First-principles data

At the AM05 level, Al2Co4GaSn [Pmmm] (remark: doubtful: it includes the strain energy of another functional's geometry) shows a mixing enthalpy with respect to Pmmm Co4GaAl3 and Pmmm Co4GaSn3 of 26.37 meV atom⁻¹.